Task: estimate the LDA result for Ta8Co2AlGa in P422 (-3% biaxial strain in the (001) plane).
Answer: density of states within about 0.4 eV of the Fermi level 0.800 states/eV per atom

Q: What does LDA give for In5SbTe9 in P31m, #157?
A: The density of states within about 0.4 eV of the Fermi level is 0.392 states/eV per atom.

Task: estimate the r2SCAN-L result for CuInSn in P42/mmc.
Answer: density of states within about 0.4 eV of the Fermi level 0.340 states/eV per atom

Q: What does rMGGAC give for SrPtGe in P213, #198?
A: The density of states within about 0.4 eV of the Fermi level is 0.245 states/eV per atom.

Task: estimate the AM05 result for Hf3Ta2TiN6 in P3m1, #156.
Answer: density of states within about 0.4 eV of the Fermi level 0.269 states/eV per atom

Q: What does r²SCAN give for PtNi8CuSn2 in P3m1?
A: The density of states within about 0.4 eV of the Fermi level is 1.075 states/eV per atom.

Task: estimate the HSE06 result for Ni3Se4 in Fd-3m, #227.
Answer: density of states within about 0.4 eV of the Fermi level 0.426 states/eV per atom

Q: What does r2SCAN+SOC give for TaCu6Al5 in Cmmm, #65?
A: The density of states within about 0.4 eV of the Fermi level is 0.362 states/eV per atom.